Computed values

Task: estimate the r2SCAN result for Pt on W's site in amorphous W36Si14N50 (mean over sites) (remark: a learned potential made the glass).
Answer: electrons lost by Pt according to Bader charge analysis -0.64 e, atoms-in-molecules (AIM) volume of Pt 19.8 Å³, magnetic moment of Pt 0 Bohr magnetons and nearest-neighbour distance from Pt 2.19 angstrom